Crystal  Space group  Functional  Result
Ta2AuBe2  P4/mbm  r2SCAN  formation energy -0.27 eV per atom
GaF3  R-3c  derived from ABINIT (r2SCAN) and from harmonic phonons (PBEsol)  harmonic heat capacity per volume at 298 K by PBEsol 2.94 MJ/(m³·K)